First-principles data

adatom of Zr on free-standing monolayer ZrNCl (β); HSE06 (remark: the same atoms are lower as another defect; the spin is unsure; a carrier spreads over the cell; such sites, shapes and spins missed their lab check); M_tot (spin only, q = 0) 2 Bohr magnetons
interstitial O atom close to the interface between SiO₂ and 4H-SiC(11-20), 3.5 Å into the amorphous SiO2 from interface 1, bonded to 1 O + 1 Si at charge +1, bonded to 2 Si at charge -2; HSE06 (remark: one site in one model; the defect moves or rebonds away from this site); net magnetic moment (spin only) in charge state -1 1 Bohr magnetons; shortest bond distance from the O atom, to a neighbouring Si, charge state -1 1.575 Å; atomic charge of O in the intrinsic atomic orbital basis, charge state -1 -0.94 e; Hirshfeld spin population of the most spin-polarized atom, O, charge state -1 0.83 Bohr magnetons
V_O with added N near the a-SiO₂/a-InGaZnO₄ interface (model 2), 0.5 Å into the amorphous InGaZnO4 from interface 2; HSE06 (remark: one site in one model); net magnetic moment (spin only) in charge state +5 0.00 Bohr magnetons; shortest bond distance from the N atom, to a neighbouring O, charge state +5 1.187 Å; atomic charge of N in the intrinsic atomic orbital basis, charge state +5 0.29 e
arsenic vacancy near the Al₂O₃/In₀.₅Ga₀.₅As(110) interface, 0.6 Å into the In0.5Ga0.5As from interface 1, the upper (110) face of In0.5Ga0.5As against Al2O3, at a site bonded to 1 Al + 2 Ga + 1 In; HSE06 (remark: one site in one model); net magnetic moment (spin only) in charge state +1 0.00 Bohr magnetons; shortest Ga–In separation across the vacancy, charge state +1 2.86 Å
oxygen vacancy (V_O) in the vicinity of the HfSiO₄/Si(001) interface, 0.7 Å into the amorphous HfSiO4 from interface 2, the lower (001) face of Si against HfSiO4, at a site bonded to 2 Hf + 1 Si; HSE06 (remark: one site in one model); net magnetic moment (spin only) in charge state +1 1 Bohr magnetons; shortest Hf-Hf distance across the vacancy in charge state +1 3.24 Å; Hirshfeld spin population of the most spin-polarized atom, Si, charge state +1 0.44 Bohr magnetons
O vacancy with added H and F near the interface of monoclinic HfO2(001) on amorphous SiO2, 0.2 Å into the monoclinic HfO2 from interface 1; HSE06 (remark: one site in one model); net magnetic moment (spin only) in charge state 0 0.00 Bohr magnetons
Ni on Si's site near the interface of pseudomorphic Si0.75Ge0.25 on Si(001), 2.1 Å into the Si0.75Ge0.25 from interface 1, at a site bonded to 4 Si; HSE06 (remark: one site in one model); net magnetic moment (spin only) in charge state -1 1 Bohr magnetons; shortest bond distance from the Ni atom, to a neighbouring Si, charge state -1 2.227 Å; atomic charge of Ni in the intrinsic atomic orbital basis, charge state -1 0.47 e; Hirshfeld spin population of the most spin-polarized atom, Ni, charge state -1 0.56 Bohr magnetons
near-interface oxygen vacancy in a-HfO₂/a-Al₂O₃, 3.0 Å into the amorphous Al2O3 from interface 1, at a site bonded to 3 Al; HSE06 (remark: one site in one model); net magnetic moment (spin only) in charge state +2 0.00 Bohr magnetons; shortest Al-Al distance across the vacancy in charge state +2 3.31 Å
In_Hf near the a-HfO₂/a-InGa₃Zn₂O₈ interface, 0.4 Å into the amorphous HfO2 from interface 1, at a site bonded to 6 O; HSE06 (remark: one site in one model); net magnetic moment (spin only) in charge state +1 0.00 Bohr magnetons; shortest bond distance from the In atom, to a neighbouring O, charge state +1 2.016 Å; atomic charge of In in the intrinsic atomic orbital basis, charge state +1 1.15 e
O dangling bond (backed by two Hf) with F in place of the O near the interface of amorphous HfO2 on monolayer MoS2, 1.2 Å into the amorphous HfO2 from interface 2; HSE06+D3(BJ) (remark: one site in one model); net magnetic moment (spin only) in charge state 0 0.00 Bohr magnetons; shortest bond distance from the F atom, to a neighbouring Hf, charge state 0 2.154 Å; atomic charge of F in the intrinsic atomic orbital basis, charge state 0 -0.54 e
gallium vacancy near the interface of SiO₂ with the (1-100) surface of GaN, 0.6 Å into the GaN from interface 2, at a site bonded to 3 N + 1 O; HSE06 (remark: one site in one model; the carrier is trapped on other atoms nearby); net magnetic moment (spin only) in charge state +2 1 Bohr magnetons; shortest N-N distance across the vacancy in charge state +2 1.09 Å; Hirshfeld spin population of the most spin-polarized atom, Ga, charge state +2 0.24 Bohr magnetons
single Cl atom on free-standing monolayer h-BN with a four-atom hole (one N and its three neighbours) whose 6 edge atoms are each terminated by one H, where it lands; rev-vdW-DF2 on r2SCAN+rVV10 geometries; net magnetic moment 1 Bohr magnetons
interstitial O atom close to the interface of a-Al₂O₃ with bixbyite-type In₂O₃(001), 2.7 Å into the amorphous Al2O3 from interface 2, bonded to 1 Al + 1 In + 1 O at charge +2, bonded to 3 Al at charge -2; HSE06 (remark: one site in one model; the defect moves or rebonds away from this site; its depth differs with its charge); net magnetic moment (spin only) in charge state -2 0.00 Bohr magnetons; shortest bond distance from the O atom, to a neighbouring Al, charge state -2 1.759 Å; atomic charge of O in the intrinsic atomic orbital basis, charge state -2 -0.90 e
one N atom on free-standing graphene with a 55-77 Stone-Wales defect, at its deepest site; rev-vdW-DF2 on r2SCAN+rVV10 geometries (remark: bonds of the sheet break open; new bonds form within the sheet); net magnetic moment 1 Bohr magnetons
N dangling bond, backed by two Si, with its N atom replaced by S, near the Si(001)/Si₂N₂O interface, 0.4 Å into the amorphous Si2N2O from interface 1; HSE06 (remark: one site in one model; its depth differs with its charge); net magnetic moment (spin only) in charge state +1 1 Bohr magnetons; shortest bond distance from the S atom, to a neighbouring Si, charge state +1 2.025 Å; atomic charge of S in the intrinsic atomic orbital basis, charge state +1 -0.25 e; Hirshfeld spin population of the most spin-polarized atom, S, charge state +1 0.59 Bohr magnetons
one H atom on free-standing monolayer 1H-MoS₂ with O in place of one S of the upper face, at the transition state for passing through; RPBE-D3(0) on r2SCAN+rVV10 geometries; net magnetic moment 1 Bohr magnetons